Simulation summary

Compound, System, Functional, Remark, Result
adsorbate-free Ti(0001), "Cl atom (bonded to 3 Ti of the surface) of reacted SiMe3Cl (split into C3H7Si (on Ti), 2 × H (on Ti) and Cl (on Ti)), adsorbate coverage of 0.84 per nm²", PBEsol ΔSCF on r²SCAN+rVV10 geometries, "its lab check passed, but had no case like this; other products may be lower", "Cl 2p3/2 core-level binding energy (CLBE, Fermi-level reference, aligned to one measured peak) 199.59 eV"
pristine (10-10)-oriented slab of wurtzite-phase ZnO, "Cl atom (bonded to 2 Zn of the surface; Cl-surface Zn 2.25 to 2.47 Å) of the adsorbed product of the step TiCl3* → TiCl2* + Cl* (earlier: TiCl4 dissociates at its bond to Cl), adsorbate coverage of 0.75 per nm²", r²SCAN ΔSCF on r²SCAN+rVV10 geometries, "its lab check passed, but had no case like this; the product may have lower forms", "Cl 2p3/2 core-level binding energy (CLBE, from the surface's pre-adsorption vacuum level, aligned to one measured peak) 204.54 eV"
fluorinated m-HfO2(-111) at a coverage of 18.3 F atoms nm⁻², "Cl atom (bonded to Zr, and to Hf of the surface) of intact adsorbed ZrCl4, adsorbate coverage of 0.76 per nm²", HSE06 ΔSCF on r²SCAN+rVV10 geometries, "its lab check passed, but had no case like this; the surface is metastable, as it has a lower form; partly dissociated, with a bond stretched by over 18%", "Cl 2p3/2 core-level binding energy (CLBE, from the surface's pre-adsorption vacuum level, aligned to one measured peak) 204.83 eV"
Si4O5N2 on Si(001), added Cl atom (bonded to 1 Si at 2.04 Å; 2.9 Å into the amorphous Si4O5N2 from the interface) at a Si dangling bond (backed by two N and one O) with added Cl (charge 0; 2.3 Å into the amorphous Si4O5N2 from the interface) in a stack, PBEsol ΔSCF on HSE06 geometries, atoms' shifts narrowly missed their lab check; one small model of the interface, Si-VBM-referenced Cl 2p3/2 binding energy Eb with single-line calibration to experiment 199.49 eV
bare h-La2O3(0001), "Cl atom (bonded to Mo) of intact adsorbed MoO2Cl2, adsorbate coverage of 0.83 per nm²", r²SCAN ΔSCF on r²SCAN+rVV10 geometries, "its lab check passed, but had no case like this; a little less sure, as it converged slowly", "Cl 2p3/2 core-level binding energy (CLBE, from the surface's pre-adsorption vacuum level, aligned to one measured peak) 202.93 eV"
α-cristobalite SiO2(101) with 2.4 OSiMe3 and 2.4 OH per nm², "Cl atom (bonded to Si; accepting an H bond from O; one of 2 alike) of intact adsorbed SiCl2, coverage 0.61 per nm²", r²SCAN ΔSCF on r²SCAN+rVV10 geometries, "its lab check passed, but had no case like this; one of several forms of this termination; at best metastable, as a reacted form is lower", "Cl 2p3/2 core-level binding energy (CLBE, from the surface's pre-adsorption vacuum level, aligned to one measured peak) 203.87 eV"
"AlN(10-10), with one NH2 on each top Al and one H on each top N", "Cl atom (bonded to B) of intact adsorbed BCl3, coverage 1.08 per nm²", PBEsol ΔSCF on r²SCAN+rVV10 geometries, "its lab check passed, but had no case like this", "Cl 2p3/2 core-level binding energy (CLBE, from the surface's pre-adsorption vacuum level, aligned to one measured peak) 203.24 eV"
"fully NH-covered TiN(111), with NH on the N sites that continue the bulk lattice", "Cl atom (bonded to Al; accepting 2 H bonds from N; one of 3 alike) of intact adsorbed AlCl3, adsorbate coverage of 1.08 per nm²", PBEsol ΔSCF on r²SCAN+rVV10 geometries, "its lab check passed, but had no case like this; an idealized termination; a bond of the surface opens", "Cl 2p3/2 core-level binding energy (CLBE, Fermi-level reference, aligned to one measured peak) 199.16 eV"
clean C54-TiSi2(001), "Cl atom (in Cl3W; bonded to W, and to Ti of the surface; one of 2 alike) of reacted WCl6 (split into Cl3W (on Si and Ti) and 3 × Cl (on Ti)), adsorbate coverage of 0.64 per nm²", RPBE ΔSCF on r²SCAN+rVV10 geometries, "its lab check passed, but had no case like this; the thin slab distorts; the surface is metastable, as it has a lower form; other products may be lower", "Cl 2p3/2 core-level binding energy (CLBE, Fermi-level reference, aligned to one measured peak) 199.09 eV"
adsorbate-free Co(0001), "Cl atom (bonded to 3 Co of the surface; one of 2 alike) of reacted SOCl2 (split into S (on Co), O (on Co) and 2 × Cl (on Co)), adsorbate coverage of 1.19 per nm²", PBEsol ΔSCF on r²SCAN+rVV10 geometries, other products may be lower, "Cl 2p3/2 core-level binding energy (CLBE, Fermi-level reference, aligned to one measured peak) 198.64 eV"
adsorbate-free Rh(111), "Cl atom (bonded to Ga, and to Rh of the surface; one of 2 alike) of intact adsorbed GaCl3, adsorbate coverage of 1.01 per nm²", PBEsol ΔSCF on r²SCAN+rVV10 geometries, "its lab check passed, but had no case like this; at best metastable, as a reacted form is lower", "Cl 2p3/2 core-level binding energy (CLBE, Fermi-level reference, aligned to one measured peak) 198.12 eV"
orthorhombic Hf0.5Zr0.5O2(100) on amorphous SiO2, added Cl atom (bonded to 1 Hf at 2.50 Å and 1 Zr at 2.50 Å with an angle of 104°; 0.1 Å into the amorphous SiO2 from the interface) at an O vacancy with added Cl (charge +1; 0.1 Å into the amorphous SiO2 from the interface) in a stack, HSE06 ΔSCF, atoms' shifts narrowly missed their lab check; one small model of the interface; the alloy is an ordered stand-in, "core-level Cl 2p3/2 binding energy (from the valence band maximum of orthorhombic Hf0.5Zr0.5O2, calibrated to one measured line) 195.97 eV"
bare InAs(110), "Cl atom (in Cl3Hf; bonded to Hf; Cl-Hf 2.29 Å) of the adsorbed product of the step HfCl4 → HfCl3* + Cl*, coverage 0.64 per nm²", r²SCAN ΔSCF on r²SCAN+rVV10 geometries, "its lab check passed, but had no case like this; the product may have lower forms", "Cl 2p3/2 core-level binding energy (CLBE, from the surface's pre-adsorption vacuum level, aligned to one measured peak) 204.54 eV"
bare W(110), "Cl atom (in Cl2Ti; bonded to Ti, and to W of the surface; one of 2 alike) of the adsorbed product of the step TiCl3* → TiCl2* + Cl* (earlier: TiCl4 dissociates at its bond to Cl), coverage 0.88 per nm²", RPBE ΔSCF on r²SCAN+rVV10 geometries, "its lab check passed, but had no case like this; the product may have lower forms", "Cl 2p3/2 core-level binding energy (CLBE, Fermi-level reference, aligned to one measured peak) 198.94 eV"
"Ru(0001), with a quarter layer of O in hcp hollows (2×2)", "Cl atom (in Cl4W; bonded to W) of reacted WCl6 (split into Cl4W (on O and Ru) and 2 × Cl (on Ru)), coverage 0.99 per nm²", RPBE ΔSCF on r²SCAN+rVV10 geometries, "its lab check passed, but had no case like this; other products may be lower", "Cl 2p3/2 core-level binding energy (CLBE, Fermi-level reference, aligned to one measured peak) 197.92 eV"
bare (110)-oriented surface of rutile-structured TiO2, "Cl atom (in Cl3Ti; bonded to Ti, and to Ti of the surface; one of 2 alike) of the adsorbed product of the step TiCl4 → TiCl3* + Cl*, adsorbate coverage of 0.87 per nm²", PBEsol ΔSCF on r²SCAN+rVV10 geometries, "its lab check passed, but had no case like this; the product may have lower forms", "Cl 2p3/2 core-level binding energy (CLBE, from the surface's pre-adsorption vacuum level, aligned to one measured peak) 204.04 eV"
adsorbate-free Pd(111), "Cl atom (bonded to 3 Pd of the surface) of the adsorbed product of the step WCl5 → WCl4* + Cl*, adsorbate coverage of 0.95 per nm²", r²SCAN ΔSCF on r²SCAN+rVV10 geometries, "its lab check passed, but had no case like this; the product may have lower forms", "Cl 2p3/2 core-level binding energy (CLBE, Fermi-level reference, aligned to one measured peak) 197.96 eV"
β-Si3N4(0001) with 6.0 OH and 6.0 NH per nm², "Cl atom (bonded to B; one of 2 alike) of intact adsorbed BCl3, coverage 0.67 per nm²", PBEsol ΔSCF on r²SCAN+rVV10 geometries, "its lab check passed, but had no case like this; the surface is metastable, as it has a lower form; a bond of the surface opens", "Cl 2p3/2 core-level binding energy (CLBE, from the surface's pre-adsorption vacuum level, aligned to one measured peak) 204.17 eV"
"Mo(110), with half a layer of O in threefold hollows (2×1)", "Cl atom (in Cl4W; bonded to W; one of 2 alike) of reacted WCl5 (split into Cl4W (on Mo and O) and Cl (on Mo)), coverage 0.89 per nm²", r²SCAN ΔSCF on r²SCAN+rVV10 geometries, "its lab check passed, but had no case like this; other products may be lower", "Cl 2p3/2 core-level binding energy (CLBE, Fermi-level reference, aligned to one measured peak) 198.27 eV"
4H-SiC slab with a bare (11-20) face, "Cl atom (bonded to Si, and to Si of the surface) of intact adsorbed SiMe3Cl, adsorbate coverage of 0.93 per nm²", HSE06 ΔSCF on r²SCAN+rVV10 geometries, "its lab check passed, but had no case like this; at best metastable, as a reacted form is lower", "Cl 2p3/2 core-level binding energy (CLBE, from the surface's pre-adsorption vacuum level, aligned to one measured peak) 205.77 eV"
bare GaN(10-10), "Cl atom (in Cl2HSi; bonded to Si, and to Ga of the surface) of reacted SiHCl3 (split into Cl2HSi (on Ga and N) and Cl (on Ga)), coverage 1.01 per nm²", r²SCAN ΔSCF on r²SCAN+rVV10 geometries, "its lab check passed, but had no case like this; other products may be lower", "Cl 2p3/2 core-level binding energy (CLBE, from the surface's pre-adsorption vacuum level, aligned to one measured peak) 205.30 eV"
"Ge(100)-(2×1), with one OH and one H on each dimer, and every OH on the same side of the row", "Cl atom (in ClH2Si; bonded to Si; accepting an H bond from O) of the adsorbed product of the step O-H* + SiH2Cl2 → O-SiH2Cl* + HCl, coverage 0.78 per nm²", r²SCAN ΔSCF on r²SCAN+rVV10 geometries, "its lab check passed, but had no case like this; the product may have lower forms", "Cl 2p3/2 core-level binding energy (CLBE, from the surface's pre-adsorption vacuum level, aligned to one measured peak) 204.59 eV"
amorphous Al2O3 with 7.2 F per nm², "Cl atom (bonded to Si, and to Al of the surface) of intact adsorbed SiHCl3, coverage 0.90 per nm²", HSE06 ΔSCF on r²SCAN+rVV10 geometries, "its lab check passed, but had no case like this; one small patch, and a learned potential made the glass; the surface is metastable, as it has a lower form; at best metastable, as a reacted form is lower", "Cl 2p3/2 core-level binding energy (CLBE, from the surface's pre-adsorption vacuum level, aligned to one measured peak) 207.03 eV"
SiO2 on Si3N4, added Cl atom (bonded to 2 Si at 2.12 to 2.20 Å with an angle of 102°; 1.9 Å into the amorphous SiO2 from the interface) at an N vacancy with added Cl (charge +2; 1.9 Å into the amorphous SiO2 from the interface) in a stack, HSE06 ΔSCF, atoms' shifts narrowly missed their lab check; one small model of the interface; atoms move off their sites, Cl 2p3/2 BE vs. amorphous Si3N4 VBM (calibrated to one measured line) 200.87 eV